First-principles data

DFT-PBEsol gives orthorhombic Y2Sc5InN8 in Cmmm, #65 (strained +2.25% in shear between [010] and [001]) a strain-induced change in total energy of 2.675 meV per atom and a shear stress component of 3.126 GPa. CHGNet 0.3.0 (machine-learned potential) gives monoclinic Cs2Ag4Cl4IBr in Pm, #6 (-0.8% [001] uniaxial strain) a strain-induced change in total energy of 0.026 meV per atom and a longitudinal stress in uniaxial tension (+) or compression (−) of -0.030 GPa. Buckingham (force field) gives anatase titania in I4_1/amd, #141 (+0.5% [110] uniaxial strain) a strain-induced change in total energy of 0.136 meV per atom and a longitudinal stress in uniaxial tension (+) or compression (−) of 0.786 GPa. PET-OMAD-S (machine-learned potential) predicts that tetragonal Pt2CuAl in P4/mmm, #123 (+3% [110] uniaxial strain) has a strain-induced change in total energy of 7.333 meV per atom and a longitudinal stress in uniaxial tension (+) or compression (−) of 5.339 GPa. GFN1-xTB (tight binding) predicts that monoclinic Mo4S3Se4Te in Pm, #6 (+0.5% [010] uniaxial strain) (remark: doubtful: it relaxed to a cell whose proportions differ from the given one's by over 8%) has a strain-induced change in total energy of 0.178 meV per atom and a longitudinal stress in uniaxial tension (+) or compression (−) of 0.609 GPa. DFT-PBEsol gives orthorhombic titanium orthosilicate (TiSiO4) in Cmmm, #65 ((001)-plane biaxial strain: +2%, cell clamped out of plane) a strain-induced change in total energy of 10.90 meV per atom and a mean biaxial stress (tension positive) of 9.539 GPa. PET-OMat-S (machine-learned potential) predicts that rhombohedral In4AlP5 in R3m, #160 (+2.4% biaxial strain parallel to (10-10)) has a strain-induced change in total energy of 11.04 meV per atom and a mean biaxial stress (tension positive) of 2.837 GPa. SevenNet-0 (machine-learned potential) predicts that tetragonal Zn5Se4Te in I-4m2, #119 ((100)-plane biaxial strain: +2%, cell clamped out of plane) has a strain-induced change in total energy of 7.338 meV per atom and a mean biaxial stress (tension positive) of 2.264 GPa. MACE-MPA-0 (machine-learned potential) gives cubic BaSrHfTiO6 in F-43m, #216 (-2.25% biaxial strain parallel to (001)) a strain-induced change in total energy of 15.53 meV per atom and a mean biaxial stress (tension positive) of -8.561 GPa. PET-OMat-S+D3(BJ) (machine-learned potential) gives Zr3SiO8 in P-43m (+1.2% uniaxial strain along [110]) a strain-induced change in total energy of 1.100 meV per atom and a longitudinal stress in uniaxial tension (+) or compression (−) of 2.799 GPa. DFT-PBEsol gives monoclinic In3AlN4 in C2/m, #12 (+1% [001] uniaxial strain) a strain-induced change in total energy of 0.730 meV per atom and a longitudinal stress in uniaxial tension (+) or compression (−) of 2.107 GPa. revPBE+D3(BJ) predicts that cubic Na4BrCl3 in Pm-3m, #221 ((001)-plane biaxial strain: +4.5%, cell clamped out of plane) has a strain-induced change in total energy of 17.76 meV per atom and a mean biaxial stress (tension positive) of 2.415 GPa. MACE-MPA-0 (machine-learned potential) gives calcite-type magnesium carbonate ((11-20)-plane biaxial strain: +3%, cell clamped out of plane) a strain-induced change in total energy of 11.93 meV per atom and a mean biaxial stress (tension positive) of 6.023 GPa. PET-OMat-S (machine-learned potential) gives monoclinic Nb3WC2 in Cm, #8 (-1% [001] uniaxial strain) a strain-induced change in total energy of 1.355 meV per atom and a longitudinal stress in uniaxial tension (+) or compression (−) of -3.124 GPa. SevenNet-0 (machine-learned potential) gives monoclinic CdZnGa4O8 in C2/m, #12 ((001)-plane biaxial strain: +1%, cell clamped out of plane) a strain-induced change in total energy of 2.759 meV per atom and a mean biaxial stress (tension positive) of 3.821 GPa. PET-OMAD-S (machine-learned potential) gives a 2D sheet of BiSbTe3 (in-plane εxx = εyy = +3%) a strain-induced change in total energy of 10.18 meV per atom and an avg. in-plane σ2D (tension > 0) of 1.635 N/m. DFT-PBEsol gives Y3ScSi6N8O6 in Cm (+1% uniaxial strain along [100]) a strain-induced change in total energy of 0.959 meV per atom and a longitudinal stress in uniaxial tension (+) or compression (−) of 2.844 GPa. CHGNet 0.3.0 (machine-learned potential) predicts that ZrN in P63/mmc (-1.5% biaxial strain in the (0001) plane) has a strain-induced change in total energy of 6.347 meV per atom and a mean biaxial stress (tension positive) of -5.114 GPa. PET-OMAD-S (machine-learned potential) predicts that Al4AsSb3 in I-42m (-2.4% biaxial strain in the (001) plane) has a strain-induced change in total energy of 8.300 meV per atom and a mean biaxial stress (tension positive) of -2.033 GPa. EAM (force field) gives tetragonal FePdNi6 in P4/mmm, #123 (+4.5% biaxial strain parallel to (001)) a strain-induced change in total energy of 14.69 meV per atom and a mean biaxial stress (tension positive) of 3.371 GPa. SevenNet-0 (machine-learned potential) predicts that trigonal Cd3HgS3Se in P3m1, #156 (strained +2.4% in shear between [1-100] and [11-20]) has a strain-induced change in total energy of 0.624 meV per atom and a shear stress component of 0.303 GPa. MACE-MPA-0+D3(BJ) (machine-learned potential) predicts that monoclinic Rb3Ge3Br2ClI6 in Cm, #8 (+0.75% biaxial strain parallel to (001)) has a strain-induced change in total energy of 0.312 meV per atom and a mean biaxial stress (tension positive) of 0.166 GPa. EAM (force field) predicts that orthorhombic CoFe in Cmmm, #65 (-1% biaxial strain parallel to (001)) has a strain-induced change in total energy of 2.622 meV per atom and a mean biaxial stress (tension positive) of -3.811 GPa. PET-OMat-S (machine-learned potential) predicts that monoclinic TaNbP4 in Cm, #8 (+1.5% [100] uniaxial strain) has a strain-induced change in total energy of 2.847 meV per atom and a longitudinal stress in uniaxial tension (+) or compression (−) of 3.725 GPa. GFN1-xTB (tight binding) predicts that In3AlGa2N6 in P31m (+3% uniaxial strain along [0001]) has a strain-induced change in total energy of 5.371 meV per atom and a longitudinal stress in uniaxial tension (+) or compression (−) of 3.859 GPa. PET-MAD-S 1.6 (machine-learned potential) gives a 2D sheet of Sb3GaSe4Te2 (in-plane εxx = εyy = +0.5%) a strain-induced change in total energy of 0.217 meV per atom and an avg. in-plane σ2D (tension > 0) of 0.267 N/m. EAM (force field) gives WMoCuAl5 in P4/mmm (+0.75% shear strain between [110] and [001]) a strain-induced change in total energy of 0.123 meV per atom and a shear stress component of 0.336 GPa. MEAM (force field) gives trigonal Co9Cu5 in P3m1, #156 (-0.8% biaxial strain parallel to (0001)) a strain-induced change in total energy of 1.521 meV per atom and a mean biaxial stress (tension positive) of -2.721 GPa. rev-vdW-DF2 predicts that rhombohedral GaBP2 in R3m, #160 ((0001)-plane biaxial strain: -4.5%, cell clamped out of plane) has a strain-induced change in total energy of 54.72 meV per atom and a mean biaxial stress (tension positive) of -13.15 GPa. DFT-PBEsol gives monoclinic SnSi2O6 in C2, #5 (strained +1.8% in shear between [001] and [010]) a strain-induced change in total energy of 0.307 meV per atom and a shear stress component of 0.385 GPa. PET-OMat-S+D3(BJ) (machine-learned potential) gives trigonal Al2AsSb in P3m1, #156 (+1% [0001] uniaxial strain) a strain-induced change in total energy of 0.886 meV per atom and a longitudinal stress in uniaxial tension (+) or compression (−) of 1.095 GPa. DFT-PBE predicts that orthorhombic In4P3As in Amm2, #38 (strained +3% in shear between [100] and [001]) has a strain-induced change in total energy of 2.955 meV per atom and a shear stress component of 1.157 GPa.